alpha-Al2O3 in R-3c, La on Al's site next to Y on Al's site, charge -1, spin 1/2, about C1 symmetry, nucleus: Al with 6 O at 1.78 to 2.06 Å, 4.89 Å from the atom with the most spin
functional: r2SCAN on HSE06 geometries
remark: the isotropic part lacks core polarization
isotropic ²⁷Al hyperfine coupling a: 46.8 MHz
axial ²⁷Al hyperfine coupling b (A∥ = a + 2b): 1.62 MHz

wurtzite AlN in P63mc, C on N's site next to O on N's site, charge -1, spin 1/2, about Cs symmetry, nucleus: Al with 4 N at 1.87 to 1.90 Å, 3.13 Å from the atom with the most spin, mean of 2 alike
functional: r2SCAN on HSE06 geometries
remark: this charge is never the stable one; the isotropic part lacks core polarization
isotropic ²⁷Al hyperfine coupling a: 30.1 MHz
axial ²⁷Al hyperfine coupling b (A∥ = a + 2b): 1.25 MHz